First-principles data

AuAl2, (311) film, about 13 Å thick, with Sn for the outermost Al
functional: HSE06
DOS within ~0.2 eV of E_F: 0.322 states/eV per atom

Bi4Ge3O12 (I-43d), Se substituting for Bi, 1 in 8
functional: r2SCAN
lattice parameter along the a axis: 10.56 Å
average nearest-neighbor distance at the 3-coordinate dopant site: 1.828 Å
ΔV_atom/V_atom: 0.516 %

PdNiSn (P21/m)
functional: PET-OMat-S (machine-learned potential)
formation energy per atom: -0.34 eV per atom

Ti2PdIn (P4/mmm), Ag atom occupying a Pd lattice site (Ag_Pd), substitution level 1/8
functional: r2SCAN
lattice parameter along the a axis: 3.996 Å
c lattice constant: 4.281 Å
average nearest-neighbor distance at the 12-coordinate dopant site: 2.924 Å
ΔV_atom/V_atom: 0.636 %

ZnSn2 (Fm-3m), Cu atom occupying a Zn lattice site (Cu_Zn), substitution level 1/8
functional: PBEsol
remark: doubtful
DOS within ~0.4 eV of E_F: 0.322 states/eV per atom

TaMoCo4Pt2 (Amm2), neutral Mo-on-Ta antisite, 32-atom cell, from the pure elements
functional: PBEsol
energy of formation: 1.18 eV

La2CoPdGe2N2 (P-4m2)
functional: r2SCAN
DOS within ~0.4 eV of E_F: 0.354 states/eV per atom
LaPdGeN–LaCoGeN mixing energy (P4/nmm endmembers as reference): 18.38 meV atom⁻¹

Ba2OsHO6 (Cm), La atom occupying a Ba lattice site (La_Ba), substitution level 1/10
functional: HSE12s
remark: not the ground state
calculated energy of the lowest unoccupied state relative to the highest occupied state: 1.300 eV
total spin magnetic moment of the cell: 6 Bohr magnetons
maximum site-projected spin moment: 0.988 Bohr magnetons

Cs2RbAlCl6 (Fm-3m), Sr substituting for Rb, 1 in 4
functional: PBEsol
calculated max. energy gap near E_F: 4.372 eV
calculated energy of the lowest unoccupied state relative to the highest occupied state: 0.000 eV

CoPt3(11-20) surface (R-3m), 13.6 Å thick
functional: r2SCAN
surface formation energy: 2.14 J m⁻²

K2PtCl6-type rubidium hafnium chloride(111) surface, 11.7 Å thick
functional: r2SCAN+rVV10
valence band maximum below the vacuum level: 7.20 eV

zinc-blende ZnTe, Sn atom occupying a Zn lattice site (Sn_Zn), substitution level 1/16
functional: r2SCAN
substitutional energy: 1.93 eV

La4Ir3Cu (Pmm2), neutral Ir vacancy defect (Vac_Ir) (site 1 of 3), 32-atom supercell, referenced to the pure elements
functional: optB88-vdW
remark: doubtful: it includes the strain energy of another functional's geometry
energy of formation: 1.04 eV

YInI6 (C2), free-standing 2D crystal, 1 ML
functional: PET-OMAD-S+D3(BJ) (machine-learned potential)
cleavage energy: 0.34 J m⁻²

CaAu4Cd2 (I4/mmm), Ni atom occupying an Au lattice site (Ni_Au), substitution level 1/16
functional: PBEsol
substitutional energy: 0.88 eV

La2Cu2P3 (P-1), S atom occupying a P lattice site (S_P) (8-fold site), substitution level 1/12
functional: r2SCAN
DOS within ~0.4 eV of E_F: 0.277 states/eV per atom

Ti2IrGe2(001) surface (C2/m), 8.4 Å thick
functional: HISS
calculated electronic band gap: 0.00 eV

Pt2PdNi9 (P4/mmm), neutral Pd vacancy, 48-atom cell, from the pure elements
functional: r2SCAN
energy of formation: 1.72 eV

Ti4TaAl2C3 (R3m), B atom occupying a C lattice site (B_C) (site 3 of 3), substitution level 1/12
functional: r2SCAN
substitutional energy: 1.56 eV

RuGeSi(001) surface (P4/nmm), 5.4 Å thick
functional: r2SCAN
surface formation energy: 1.20 J m⁻²

Bi2SSe2 (C2/m), Ge atom occupying a Bi lattice site (Ge_Bi), substitution level 1/14
functional: DD-r2SCANH
remark: doubtful: a hybrid seldom loses a moment, so this one has probably kept a false state from its start
total spin magnetic moment of the cell: 0.000 Bohr magnetons
maximum site-projected spin moment: 0.000 Bohr magnetons

Sn2HfSiO6 (R3), sheet, 3 layers
functional: HSEsol
remark: doubtful
conduction band minimum below the vacuum level: 2.21 eV

GaAlS3, neutral S vacancy (next to 2 Al and 1 Ga) in a sheet, 20-atom cell
functional: r2SCAN
calculated max. energy gap near E_F: 2.177 eV
calculated energy of the lowest unoccupied state relative to the highest occupied state: 2.177 eV

SrRu2GeP (I4mm), Pd atom occupying a Ru lattice site (Pd_Ru), substitution level 1/10
functional: HSE06
DOS within ~0.4 eV of E_F: 0.267 states/eV per atom